{"compound": "interstitial O at the asymmetric 33.6° grain boundary (-2 -13 5)/(-3 -3 2) (Σ33) in bcc Mo", "system": "site ranked 2 of 90 from the most stable by a learned potential, 0.72 solute atoms per nm²", "method": "r2SCAN meta-GGA", "remark": "not checked against measurements", "segregation energy relative to the most stable bulk Mo site (negative = bound) [eV]": -2.58}